At the r2SCAN+rVV10 level, monoclinic Rb3Ac2PuSe6 (C2/m) shows an electron effective mass m* of 26.00 mₑ.
At the r2SCAN+rVV10 level, monoclinic C2H6P2S6 (P2_1/c) shows a Bader volume averaged over C sites of 10.6 Å3, a Bader volume averaged over H sites of 6.1 Å3, a Bader volume averaged over P sites of 10.4 Å3 and a Bader volume averaged over S sites of 28.7 Å3.
According to DFT-r2SCAN, monoclinic In2CrZr2S6 (C2/m) has an absolute value of the nuclear quadrupole coupling constant of chromium of 18.6 MHz, a position of the highest-frequency peak in the chromium NQR spectrum of 9.47 MHz, a Vzz at the Zr nucleus of 1.21 ×10²¹ V/m², a zirconium electric field gradient (EFG) asymmetry parameter of 0.46, an absolute value of the nuclear quadrupole coupling constant of zirconium of 5.13 MHz and a position of the highest-frequency peak in the zirconium NQR spectrum of 1.48 MHz.
According to DFT-r2SCAN, Cs3Te2OF10 (I4/mmm) has an electron effective mass m* of 10.00 mₑ.
According to DFT-r2SCAN, tetragonal SrCa14Mg (P4/mmm) has a mean atomic volume of 42.4 Å³/atom.
According to r2SCAN+U, orthorhombic Cs2RbMnO4 (Imm2) has a magnetic moment per atom of 0.25 μ_B/atom.
At the r2SCAN+U+rVV10 level, Rb2MnI6 (Fm-3m) shows a Vzz at the Rb nucleus of 0.00 ×10²¹ V/m², a Vzz at the Mn nucleus of 0.00 ×10²¹ V/m², a Vzz at the I nucleus of 45.3 ×10²¹ V/m², an iodine electric field gradient (EFG) asymmetry parameter of 0.00, an absolute value of the nuclear quadrupole coupling constant of iodine of 754 MHz and a position of the highest-frequency peak in the iodine NQR spectrum of 226 MHz.
According to r2SCAN+rVV10, tetragonal TeSe (I4/mmm) has a Te 5s orbital occupancy per atom of 1.9, an occupied Te 5s band center relative to the Fermi level of -11.69 eV, a Te 5p orbital occupancy per atom of 3.7, an occupied Te 5p band center relative to the Fermi level of -3.74 eV, a Se 4p orbital occupancy per atom of 4.3 and an occupied Se 4p band center relative to the Fermi level of -3.29 eV.
According to DFT-r2SCAN, CuP4 (P21/c) has a reflectance at 450 nm of 42 %, a reflectance at 550 nm of 38 %, a reflectance at 633 nm of 34 % and a reflectance at 650 nm of 33 %.
At the DFT-r2SCAN level, tetragonal FeCu3 (P4/mmm) shows a K0 of 161 GPa.
According to r2SCAN+rVV10, orthorhombic Ba2AlSbTe5 (Pnma) has a formation energy per atom of -1.17 eV/atom.
At the DFT-r2SCAN level, cubic KMgBO3 (P2_13) shows an average QTAIM charge of K of 0.87 e, an average QTAIM charge of Mg of 1.76 e, an average QTAIM charge of B of 2.38 e and an average QTAIM charge of O of -1.67 e.